crystal  system  method  remark  result
hydrogen-terminated silicon (110) with one Si-H bond per top-layer atom  etch step (*Si)(*SiH)SiF2 + HF(g) + HF(g) → (*Si)SiF3 + *SiH2 + HF(g) (HF breaking the Si-Si chain bond, with a second HF as the proton's relay; once the site has reacted with 1 HF), 1.25 nm² cell  transition-state theory on rev-vdW-DF2//r2SCAN+rVV10  r2SCAN+rVV10 missed its lab check on barriers; a lower path may exist; other bonds change too  log10 k (k in s⁻¹, reaction from the adsorbed state, 25 °C) -11.1; log10 k (k in s⁻¹, reaction from the adsorbed state, 250 °C) -1.8; log10 k (k in s⁻¹, reaction from the adsorbed state, 600 °C) 3.1
silicon in-diffusion at Pd(111)  1.7 Si atoms/nm², from its most stable site on the surface to that 2.15 to 4.3 Å deep  BEEF-vdW on rescaled rev-vdW-DF2 geometries  not checked against measurements; the saddle leads to a state with a displaced host atom; not the effective barrier, as the route passes a lower minimum that would trap the atom  E<sub>TS</sub> − E<sub>IS</sub> without zero-point energy 0.46 eV
BaTiO<sub>3</sub> perovskite with 2 Gd on Ba sites and 1 barium vacancy per 8 f.u.  lowest arrangement found, stress-free, space group P4mm, pseudocubic axes a ≤ b ≤ c  GGA-PBEsol  not checked against measurements; functionals give different forms of the perovskite cell; the cell is polar, so this may be a frozen ferroelectric's response; includes local shifts around the defects  ionic polarization calculated from formal charges 51.0 μC/cm²
rutile TiO2 with 1 Ga for Ti and 1 interstitial Li in 16 formula units  lowest arrangement found, stress-free, space group Cm  HSE06 on r2SCAN+rVV10 geometries  not checked against measurements; the rutile cell can't hold a distortion that may lower it  computed band gap 3.52 eV
2×1-reconstructed clean Si(001)  neutral S atom on Si's site, 2.36 nm² cell  RPBE//r2SCAN+rVV10  r2SCAN+rVV10 missed its lab check; the reference's carrier lies at the surface, so it depends on that one's depth  E(top layer) − E(layer 9) -2.94 eV; E<sub>seg</sub>, 9th → 2nd layer (negative if favorable) -1.04 eV
gaseous CF3OH  name: trifluoromethanol  G0W0@ωB97X-D3(BJ)//ωB97X-D3(BJ)  not checked against measurements  ionisation energy of occupied level 7, counted from the highest, degenerate levels grouped 21.0 eV; ionisation energy of occupied level 8, counted from the highest, degenerate levels grouped 21.8 eV; ionisation energy of occupied level 9, counted from the highest, degenerate levels grouped 24.2 eV; ionisation energy of occupied level 10, counted from the highest, degenerate levels grouped 34.6 eV; ionisation energy of occupied level 11, counted from the highest, degenerate levels grouped 39.0 eV
β-Si<sub>3</sub>N<sub>4</sub>(0001) slab with 6.0 NH<sub>2</sub> and 6.0 NH surface sites per nm²  reaction N-H* + Al2Me6 → N-Al2Me5* + CH4 (first ligand exchange), 1.50 nm² cell  r2SCAN+rVV10  -  vacuum-aligned highest occupied eigenvalue of the initial slab -4.24 eV; E<sub>LUMO</sub> of the slab vs. vacuum (before the step) -0.54 eV; highest occupied level of the slab relative to the vacuum level after the reaction and removal of any gaseous product -4.69 eV; slab ε<sub>LUMO</sub> referenced to the vacuum level (after the step, any evolved gas removed) -1.09 eV
an intermediate of the gas-phase oxidative addition Cu(hfac) + SiH2Cl2 → Cu(SiH2Cl)(hfac)Cl  singlet, with both the old and the new bonds; hfac: hexafluoroacetylacetonate  ωB97X-D3(BJ)  -  distance between the Si and Cl atoms whose bond is broken in the reaction 2.10 Å; Mayer bond order of the Si–Cl bond broken in the reaction 0.94; distance between the Cu and Si atoms that become bonded in the reaction 3.08 Å; Mayer bond order for the copper–silicon bond established in the course of the reaction 0.06; distance between the Cu and Cl atoms that become bonded in the reaction 2.24 Å; Mayer bond order for the copper–chlorine bond established in the course of the reaction 0.49
2×1 dimer-reconstructed diamond(100) surface, one F per dimer atom  etch step (*C)2(*CF)CF + H(g) → (*C)(*CF)CHF + *C• (H• breaking the C-C back bond), 1.01 nm² cell  ωB97M-V//r2SCAN+rVV10  not checked against measurements  adsorption energy before reaction (negative if bound) 0.01 eV; E(product) − E(separated reactants) 1.43 eV
non-polar orthorhombic (Pbcn) Hf0.5Zr0.5O2 with C on 3.12% of the anion sites and compensating vacancies on 3.12% of the O sites  stress-free, one quasi-random Hf16Zr16C2O60 cell  r2SCAN+rVV10  not checked against measurements  shortest lattice parameter of the pseudocubic cell 4.961 Å; intermediate axis length of the pseudocubic unit cell 5.185 Å; longest edge of the pseudocubic cell 5.650 Å
SiO<sub>2</sub>/4H-SiC(11-20) interface  C atom (bonded to 4 Si at 1.85 to 2.15 Å; 3.0 Å from the defect's centre; 3.8 Å into the 4H-SiC from the interface) at a C vacancy (charge -2; 6.9 Å into the 4H-SiC from the interface) in a stack  HSE06 ΔSCF  atoms' shifts narrowly missed their lab check; one small model of the interface  C 1s binding energy shift with respect to the average in the interior of defect-free 4H-SiC -1.39 eV
reactant complex of the gas-phase abstraction MoCp2Cl2 + SiH3 → MoCp2Cl + SiH3Cl  doublet  PBE0-D3(BJ)//ωB97X-D3(BJ)  not checked against measurements  enthalpy change from the free reactants at 298 K -13.3 kJ mol⁻¹
wurtzite GaN co-doped with Mg (37.5% of cation sites) and W (12.5% of cation sites)  stress-free, one quasi-random Ga24Mg18W6N48 cell, uniform polarization reversal through the layered hexagonal structure  r2SCAN+rVV10  this method missed its lab check; an electronic state is unsure; real films switch at far lower fields  forward intrinsic coercive field (maximum-slope estimate from the switching path) 14.7 MV/cm; intrinsic E<sub>c</sub> from the steepest slope of the path (backward) 12.7 MV/cm
amorphous In-Ga-Zn oxide (In:Ga:Zn = 2:1:1)  mean spectrum of 8 random O atoms, defect-free, quenched sample 6, 1 eV broadening, energy scale calibrated to ZnO's measured peak  r2SCAN with half a core hole  not checked against measurements; a learned potential made the glass  σ<sub>peak</sub> (O K-edge absorption, 1st of 2 peaks) 1.00 Mb; σ<sub>abs</sub> at O K-edge peak 2 of 2 0.90 Mb
a-Si:H (10% H, H<sub>12</sub>Si<sub>108</sub> cell)  reaction Si-H + CH3OH → Si-OCH3 + H2 of one molecule with one Si-H bond, at one 1.5 Å bond picked as typical, with the attacked Si bonded to H at 1.50, Si at 2.38, Si at 2.39 and Si at 2.41 Å, and the leaving H to 1 Si  r2SCAN+rVV10  this method missed its lab check on reaction energies; a learned potential made the glass; some cells of the glass have a lower form  net reaction energy (zero at infinitely separated molecule and glass, byproduct evolved as free gas, exothermic negative) 0.09 eV
In-Ga-Zn oxide (amorphous, 1:3:6 metal atomic ratio)  O atom (bonded to 2 Ga and 1 Zn; 2.97 Å from the defect) at an O vacancy (charge 0; the missing O was bonded to 1 Ga and 3 Zn; nearest metals Ga at 1.6 Å, Zn at 1.6 Å, Zn at 2.1 Å, Zn at 2.4 Å and Ga at 3.4 Å)  r²SCAN  not checked against measurements; a learned potential made the glass; with the core hole its sign may differ  O 1s binding energy shift in the initial-state approximation, relative to the O mean in the pristine film 0.25 eV; initial-state ΔBE(O 1s) vs. the same atom without the defect 0.01 eV